[PET-MAD-S 1.6 (machine-learned potential)] Mo8Ta [I4/mmm, No. 139]: formation enthalpy = -0.06 eV per atom
[SevenNet-0 (machine-learned potential)] AlIr2NbCa [I-4m2, No. 119] (remark: without LO-TO splitting): highest optical phonon frequency at Γ = 301 cm⁻¹
[HSE06] NbLa2MgO6 (11-20) [R-3, No. 148], 11.4 Å thick film: calculated Eg (direct) = 1.268 eV
[r²SCAN+D3(BJ)-ATM] In8IrO8 [I4/mmm, No. 139], neutral Ir_In (site 1 of 2), 34-site supercell: near-Fermi-level density of states (DOS, window half-width ≈ 0.4 eV) = 0.047 states/eV per atom, total magnetization of the cell = 0.000 μ_B, maximum spin magnetic moment on a single atom = 0.000 μ_B
[OFR2] Sn2SiGe [P6_3mc, No. 186] (remark: doubtful: it includes the strain energy of another functional's geometry): formation enthalpy = 0.07 eV per atom
[PBEsol] ScIrCoGa [F-43m], (110) surface, 12.9 Å film: nearest-neighbor distance averaged over all atoms = 2.561 Å, extent of the slab's atomic coordinates along the surface normal = 11.07 Å, shortest interatomic distance = 2.427 Å
[HISS] Al4GaFe7 (10-10) [P-3m1, No. 164], 3.5 Å thick film (remark: doubtful: it includes the strain energy of another functional's geometry): surface formation energy = 1.88 J m⁻²
[r2SCAN] MoFr2OCl5 (100) [I4mm, No. 107], 3.6 Å thick film: maximum spin magnetic moment on a single atom = 0.481 μ_B
[PBEsol] GeSi3 [Pm, No. 6], P_Ge (next to 4 Si), site fraction 1/8: calculated gap between the highest occupied and lowest unoccupied levels = 0.000 eV
[r2SCAN] Ca4SeTe3 [Cmmm, No. 65], As_Se, site fraction 1/4: energy of substitution = 2.92 eV
[HSE06] Ni2Pt2CoSi4 (11-20) [P3m1, No. 156], 7.8 Å thick film: work function Φ = 4.92 eV
[r2SCAN] InZrSc [I4mm, No. 107]: near-Fermi-level density of states (DOS, window half-width ≈ 0.2 eV) = 0.659 states/eV per atom, ⟨vF⟩ = 3.624 10⁵ m/s